First-principles data

Formula & Space group & Method & Remark & E$_f$ [eV/atom] \\
\hline
tetragonal K$_3$SeO$_4$F & I4/mcm & GGA-PBEsol & - & -1.73 \\
CeCs2I6 & P-3m1, #164 & HSE & doubtful: it includes the strain energy of another functional's geometry & -1.62 \\
orthorhombic Ru$_3$Ga$_2$B$_2$ & Cmmm & r²SCAN+SOC & - & -0.24 \\
rhombohedral ordered Hg$_{0.6}$Cd$_{0.4}$S & R3m & rMS-RPBEl & doubtful: it includes the strain energy of another functional's geometry & -0.25 \\